Simulation summary

HBr-covered AlN(10-10) (4.3 HBr/nm², initially bare), 0.93 nm² cell by HSE06//r2SCAN+rVV10 → ΔE_vac vs. the unmodified surface (referenced to the potential deep in the slab) 1.67 eV
Ta(CH3)4Cl* → Ta(CH3)3Cl* + CH3* on Al-terminated Al3Ta(110) by harmonic transition-state theory on optB88-vdW//rev-vdW-DF2 (remark: the same calculation in rev-vdW-DF2 missed its lab check on barriers; the barrier may be too low, as DFT didn't follow the whole path) → log10 of the forward rate coefficient in s⁻¹ at 200 °C 12.7, log10 of the forward rate coefficient in s⁻¹ at 300 °C 12.7, log10 of the forward rate coefficient in s⁻¹ at 400 °C 12.8, log10 of the reverse reaction rate per site in s⁻¹ at unit coverages and 300 °C 2.4
non-crystalline InGaZnO4, O atom (bonded to 1 In and 2 Ga; 2.74 Å from the defect) at an O vacancy (charge 0; the missing O was bonded to 1 In and 2 Ga; nearest metals Ga at 1.9 Å, In at 2.2 Å, Ga at 3.0 Å, In at 3.0 Å and Zn at 3.5 Å) by DFT (r2SCAN) (remark: such values missed their lab check; a learned potential made the glass; includes a lasting rearrangement of the glass) → electric quadrupole coupling constant C_Q of the O-17 nucleus 5.01 MHz, EFG asymmetry parameter η 0.27
interstitial F at the coincidence interface of RuAl(110) with N-terminated TiN(111), one solute atom per 1.64 nm², matched at 13:21 surface cells, rotated by 11.3°, TiN strained by 1.7% and -1.2% by RPBE (remark: the same calculation in r2SCAN missed its lab check; an idealized interface, with no sites tried inside the TiN; a lower, rearranged form isn't counted) → effect of solute on work of separation, per solute atom, Rice-Wang (positive = cohesion-enhancing, negative = embrittling), TiN-side fracture surface carrying the solute -3.36 eV
a free-standing (011) film of 6 cation layers cut from polar orthorhombic (Pca21) ZrO2, polar axis c, with 1 × (OH⁻ added on the positive face and H⁺ added on the negative face) per 38 Å² cell by PBEsol on r2SCAN+rVV10 geometries (remark: not checked against measurements) → γ_surf (mean of both faces, relative to the crystal and free H2O at 0 K) 1.05 J m⁻², E_form from bulk monoclinic P21/c and free molecular H2O at 0 K 466.6 meV per cation, parent-crystal ΔE vs. bulk monoclinic (P21/c) 52.3 meV per cation
rutile TiO2 with 1 Ti replaced by Er and 1 by Ta in a supercell of 8 formula units, lowest arrangement found, stress-free, space group Cm by r2SCAN+rVV10 (remark: not checked against measurements) → mean bond distance around Ti 1.946 Å, d_min of Ti bonds 1.828 Å, effective number of nearest neighbors around Ti 5.5, max. Ti displacement from ideal site 0.25 Å, mean bond distance around Er 2.172 Å, d_min of Er bonds 2.143 Å
amorphous Si3N4 with 4.3 NH2 and 4.3 NH per 100 Å² of surface, tricarbonyl(2,3-dimethylbutadiene)ruthenium adsorbed, 1.16 nm² cell by r2SCAN+rVV10 (remark: not checked against measurements; one patch of a glass that a learned potential made; the slab has a lower form) → energy of molecular adsorption, with negative values meaning bound -0.78 eV
methylated amorphous SiO2 with 2.8 Si-CH3/nm² and 1.4 OH/nm² (model of SiOCH), reaction O-[C6H15Si]* + Ru(EtCp)2 → O-Ru(EtCp)* + [C6H15Si]EtCp (Ru(EtCp)2 = bis(ethylcyclopentadienyl)ruthenium) at a full inhibitor layer of butyl(dimethylamino)dimethylsilane (bound by SiMe2(nBu)(NMe2) + H* → SiC6H15* + C2H7N; 0.7 per nm²), 1.45 nm² cell by rev-vdW-DF2//r2SCAN+rVV10 (remark: not checked against measurements; a higher saddle may lie on the way; from a constrained structure, not a true saddle; one patch of a glass that a learned potential made; the slab may have a lower form) → ΔETS (vs. separated reactants) 3.02 eV, ΔE‡ (from the adsorbed state) 3.65 eV
gas-phase dissociation ZrCl(OEt) → ZrCl + OEt by B2GP-PLYP-D3(BJ)//ωB97X-D3(BJ) (remark: not checked against measurements; a ground state's spin is unsure; a structure keeps a stray imaginary mode) → ΔE_diss(0 K) 5.40 eV
(110) surface of CsCl-type IrAl covered by a thin melt-quenched ruthenium film, layer of 32 atoms per nm², mean of 2 samples, 101 Å² surface cell by LAK + Boltzmann transport (remark: the same calculation in r2SCAN missed its lab check on pure metals; a learned potential made the layer; so thin a layer can crystallize, which makes the result depend on the cell; a wider cell would probably scatter more) → non-specularity 1 − p of electron scattering (0 if specular) 0.348, surface-scattering contribution to the resistivity–thickness product per surface, thick-film limit, averaged over current directions 16.99 μΩ cm nm, surface-scattering contribution to the resistivity–thickness product per surface, thick-film limit, current along [001] 4.74 μΩ cm nm, surface-scattering contribution to the resistivity–thickness product per surface, thick-film limit, current along [1-10] 29.60 μΩ cm nm
the aqueous cleavage of the Si-C bond of Si(NH2)3-CH2SiH3 (a cluster model of SiCN) by water, 3 further explicit waters, in pure water, associative path by ωB97M-V/C-PCM//B3LYP-D4 (remark: this method missed its lab check; the change with temperature is unreliable; probably overstates the barrier, as another protonated group would leave first) → log10 of the Eyring rate constant per bond (s⁻¹) in pure water at 80 °C -6.2, log10 of the Eyring rate constant per bond (s⁻¹) in pure water at 160 °C -3.9
monoclinic HfO2, mercury incorporated on the hafnium sublattice (Hg_Hf), net spin 0 μB at charge 0 and 1 μB at charge -1 by DD-r2SCAN → offset ΔQ of the potential energy curve minima for charge states 0 and -1 5.60 amu^½ Å, peak atomic displacement for the 0/-1 charge-state pair 0.87 Å
an isolated pair of neutral Na and Si atoms, lowest electronic state found, relative to the separate atoms by scalar-relativistic LDA (remark: not checked against measurements) → interaction energy ΔE_int at 0.35 Å 1017.9 eV, interaction energy ΔE_int at 0.4 Å 734.6 eV, interaction energy ΔE_int at 0.45 Å 552.5 eV, interaction energy ΔE_int at 0.5 Å 431.9 eV, interaction energy ΔE_int at 0.6 Å 269.8 eV, interaction energy ΔE_int at 0.7 Å 156.5 eV
P42/nmc tetragonal HfO2 containing 3.12% lanthanum and 3.12% tantalum on the metal sites, stress-free, one quasi-random Hf30LaTaO64 cell by DFT (r2SCAN) (remark: the same calculation in r2SCAN+rVV10 missed its lab check; the tetragonal cell is distorted, and is tetragonal only on average) → energy above the polar orthorhombic phase (Pca2_1) 66.0 meV per formula unit
Si(001) with an overlayer of SiO2 (model 2), mean line of the regular O atoms inside the amorphous SiO2 in a stack by PBEsol ΔSCF on HSE06 geometries (remark: one small model of the interface) → binding energy of the oxygen 1s core level with respect to the top of the silicon valence band, calibrated on one measured line 532.74 eV
bare CoSi2(111) slab whose topmost trilayer is Si–Co–Si, C atom (bonded to 2 H, O and C) of intact adsorbed EtOH, coverage 0.91 per nm² by r2SCAN ΔSCF on r2SCAN+rVV10 geometries (remark: not checked against measurements) → core-level C 1s binding-energy shift (relative to C bonded to 2 H, O and C in gaseous EtOH, after adding the adsorbate-free surface's work function) -0.19 eV, initial-state part of the C 1s shift (relative to C bonded to 2 H, O and C in gaseous EtOH, after adding the adsorbate-free surface's work function) 2.29 eV, final-state (screening) part of the C 1s shift (relative to C bonded to 2 H, O and C in gaseous EtOH, after adding the adsorbate-free surface's work function) -2.48 eV
gaseous Sc(SiH3)3 by PBE0-D3(BJ) → dipole moment μ 0.08 D, orbital energy of the HOMO -6.88 eV, computed E_gap (HOMO-LUMO) 3.80 eV, ZPVE 180.8 kJ/mol, S° at T = 298 K 466 J/(mol K), harmonic wavenumber of the strongest infrared band 820 cm^-1
the reaction TiCl4(g) + 5/2 SiH4(g) → TiSi2(s) + 1/2 SiCl2(g) + 7/2 H2(g) + 3 HCl(g) by ωB97M(2) with measured sublimation enthalpies and rev-vdW-DF2's formation energy of the solid (remark: the same calculation in ωB97M-V missed its lab check) → reaction enthalpy at 298 K 2.03 eV
Hf2Si [#140], silicon self-interstitial (Si_i) by DFT (r2SCAN) (remark: not checked against measurements; a lower path may exist) → in-plane migration volume ΔVm (basal plane) 4.2 Å3, Vineyard attempt frequency in the basal plane 2.5 THz, magnitude of the imaginary frequency at the saddle point for basal-plane migration 2.1 THz
amorphous In-Ga-Zn oxide (In:Ga:Zn = 1:2:1), In atom (bonded to 6 O; 3.54 Å from the defect) at an O vacancy (charge +2; the missing O was bonded to 1 In and 2 Ga; nearest metals Ga at 2.1 Å, In at 2.4 Å, Ga at 2.5 Å, Ga at 3.2 Å and Ga at 3.4 Å) by HSE06 on r2SCAN geometries (remark: such values missed their lab check, which had only other elements; a learned potential made the glass) → quadrupole coupling constant C_Q of ¹¹⁵In 340 MHz
fluorinated (010)-oriented beta-phase Ga2O3, fluorine areal density 11.6×10¹⁴ cm⁻², ligand transfer F* + Al(CH3)3 → CH3* + AlF(CH3)2, which hands CH3 to a top Ga atom (originally bonded to 3 F and 2 O), 1.37 nm² cell by r2SCAN+rVV10 (remark: not checked against measurements; a ligand has nearly transferred in the adsorbed state; the surface is metastable, as it has a lower form) → E_ads of the reactant prior to reaction (more negative = stronger binding) -2.40 eV
ZnO [#186], wurtzite structure, in shear on (0001) along [1-100], other stresses relaxed by DFT (r2SCAN) → true shear stress at a shear strain of 1.4% 0.55 GPa, true shear stress at a shear strain of 3.5% 1.34 GPa, true shear stress at a shear strain of 7% 2.62 GPa, true shear stress at a shear strain of 10.5% 3.80 GPa, true shear stress at a shear strain of 14% 4.90 GPa, true shear stress at a shear strain of 17.5% 5.88 GPa
Si [Fd-3m], in shear on (001) along [110], other stresses relaxed by DFT (r2SCAN) → volumetric strain at a shear strain of 21% -0.7 %, volumetric strain at a shear strain of 24.5% -1.1 %, volumetric strain at a shear strain of 28% -1.7 %, volumetric strain at a shear strain of 29.8% -2.2 %, volumetric strain at a shear strain of 31.5% -2.9 %
clean Cu(111), inhibitor layer of butylamine (bound by BuNH2 → C4H10N* + ½ H2), 1.48 nm² cell by r2SCAN+rVV10 (remark: this method missed its lab check on layers' densities and losses) → reaction energy per additional molecule on increasing the coverage from 0 to 0.7 nm⁻² -0.40 eV, reaction energy per additional molecule on increasing the coverage from 0.7 to 1.3 nm⁻² -0.44 eV, reaction energy per additional molecule on increasing the coverage from 1.3 to 2 nm⁻² -0.54 eV, reaction energy per additional molecule on increasing the coverage from 2 to 2.7 nm⁻² -0.46 eV, reaction energy per additional molecule on increasing the coverage from 2.7 to 3.4 nm⁻² -0.39 eV, reaction energy per additional molecule on increasing the coverage from 3.4 to 4 nm⁻² -0.48 eV